Calculated properties

calcium cobalt oxide (Ca3CoO) (Pm-3m), 120° spin-spiral state by DFT-HSE06 → largest on-site spin moment 2.055 μB
beryllium zinc mercury telluride (BeZnHg3Te5) (Pm), under biaxial strain of -3% in the (001) plane, other dimensions fixed by GW (G₀W₀@r2SCAN) → calculated energy gap 0.84 eV